First-principles data

DFT-PBEsol predicts that orthorhombic ordered Ge₀.₃₇₅Si₀.₆₂₅ (Pmm2) ((001) plane strained biaxially by +3%, remaining dimensions unchanged) has a strain energy per atom of 21.90 meV per atom and a mean in-plane normal stress in the tension-positive convention of 5.210 GPa.

CHGNet 0.3.0 (machine-learned potential) gives Ti2MnFe (P4/mmm) (+0.75% biaxial strain in the (001) plane) a strain energy per atom of 0.930 meV per atom and a mean in-plane normal stress in the tension-positive convention of 1.596 GPa.

PET-MAD-S 1.6 (machine-learned potential) predicts that hexagonal Cr₃C₂N (P6̄2m) (+0.8% (0001) biaxial strain) has a strain energy per atom of 1.696 meV per atom and a mean in-plane normal stress in the tension-positive convention of 4.205 GPa.

DFT (LDA) predicts that cubic In₄AsN₃ (P4̄3m) (under uniaxial strain of +0.75% in the [001] direction) has a strain energy per atom of 0.196 meV per atom and a uniaxial stress (tension positive) of 0.527 GPa.

Tersoff (force field) predicts that 6H-SiC (P6₃mc) ((101̄0) plane strained biaxially by +2%, remaining dimensions unchanged) has a strain energy per atom of 14.34 meV per atom and a mean in-plane normal stress in the tension-positive convention of 10.63 GPa.

SevenNet-0 (machine-learned potential) predicts that orthorhombic Hf₄CN₂ (Cmme) ((001) plane strained biaxially by +1.6%, remaining dimensions unchanged) has a strain energy per atom of 9.775 meV per atom and a mean in-plane normal stress in the tension-positive convention of 6.824 GPa.

DFT-r2SCAN predicts that Ag (Fm-3m) (+3% uniaxial strain along [110]) (remark: doubtful) has a strain energy per atom of 0.153 meV per atom.

Tersoff (force field) gives GeSi2 (P3m1) (-3% uniaxial strain along [0001]) a strain energy per atom of 9.909 meV per atom and a uniaxial stress (tension positive) of -5.062 GPa.

PET-OMAD-S+D3(BJ) (machine-learned potential) gives CdI2-type SnSe₂ ((0001) plane strained biaxially by +2.4%, remaining dimensions unchanged) a strain energy per atom of 12.08 meV per atom and a mean in-plane normal stress in the tension-positive convention of 3.252 GPa.

MACE-MPA-0+D3(BJ) (machine-learned potential) predicts that rhombohedral In₃ScO₆ (R3) ((0001) plane strained biaxially by -2.25%, remaining dimensions unchanged) has a strain energy per atom of 17.60 meV per atom and a mean in-plane normal stress in the tension-positive convention of -10.40 GPa.

PET-OMat-S (machine-learned potential) gives WNb2VO8 (Pm) (+1.5% uniaxial strain along [100]) (remark: doubtful: it relaxed to a cell whose proportions differ from the given one's by over 8%) a strain energy per atom of 0.940 meV per atom and a uniaxial stress (tension positive) of 1.703 GPa.

GFN1-xTB (tight binding) gives 4H-Ge (+0.75% (101̄0) biaxial strain) a strain energy per atom of 1.010 meV per atom and a mean in-plane normal stress in the tension-positive convention of 0.908 GPa.

PET-OMat-S (machine-learned potential) gives monoclinic TaNb₅As₃P₃ (Cm) (under +2.4% shear between [010] and [001]) a strain energy per atom of 4.997 meV per atom and a shear stress component of 3.943 GPa.

DFT-PBEsol predicts that orthorhombic ordered InP₀.₂₅As₀.₇₅ (Pmm2) (-1.2% (001) biaxial strain) has a strain energy per atom of 1.944 meV per atom and a mean in-plane normal stress in the tension-positive convention of -0.955 GPa.

GFN1-xTB (tight binding) gives tetragonal ordered AlP₀.₅As₀.₅ (P4̄m2) (+1.2% (001) biaxial strain) a strain energy per atom of 1.748 meV per atom and a mean in-plane normal stress in the tension-positive convention of 1.065 GPa.

PET-OMat-S (machine-learned potential) gives trigonal ZnS (P3m1) (-2.4% (0001) biaxial strain) a strain energy per atom of 11.16 meV per atom and a mean in-plane normal stress in the tension-positive convention of -3.791 GPa.

EAM (force field) gives L12 AgAu₃ (Pm3̄m) (+1.5% (001) biaxial strain) a strain energy per atom of 1.917 meV per atom and a mean in-plane normal stress in the tension-positive convention of 1.156 GPa.

GFN1-xTB (tight binding) predicts that rock-salt TiN (Fm-3m) (-3% biaxial strain in the (001) plane) has a strain energy per atom of 20.54 meV per atom and a mean in-plane normal stress in the tension-positive convention of -13.08 GPa.

PET-OMat-S (machine-learned potential) predicts that cubic SrNbO₃ ((001) plane strained biaxially by +2.4%, remaining dimensions unchanged) has a strain energy per atom of 18.39 meV per atom and a mean in-plane normal stress in the tension-positive convention of 8.502 GPa.

GFN1-xTB (tight binding) predicts that trigonal ordered Si₀.₅Sn₀.₅ (P3m1) ((0001) plane strained biaxially by -1.5%, remaining dimensions unchanged) has a strain energy per atom of 5.709 meV per atom and a mean in-plane normal stress in the tension-positive convention of -2.316 GPa.

SevenNet-0 (machine-learned potential) gives monoclinic TaWMo₂N₂ (P2₁/m) (under uniaxial strain of +3% in the [100] direction) a strain energy per atom of 5.067 meV per atom and a uniaxial stress (tension positive) of 4.336 GPa.

PET-OMat-S (machine-learned potential) predicts that monoclinic Pt₃NiGe₂Si₂ (Pm) (under uniaxial strain of -1.2% in the [001] direction) has a strain energy per atom of 0.810 meV per atom and a uniaxial stress (tension positive) of -1.479 GPa.

WC predicts that InAlN2 (P3m1) (+2% uniaxial strain along [0001]) has a strain energy per atom of 4.425 meV per atom and a uniaxial stress (tension positive) of 5.706 GPa.

PET-OMat-S (machine-learned potential) gives a sheet of W2Se3S (+3% uniaxial strain along a shortest lattice vector) a strain energy per atom of 8.926 meV per atom and a σ2D (uniaxial, tensile positive) of 2.966 N/m.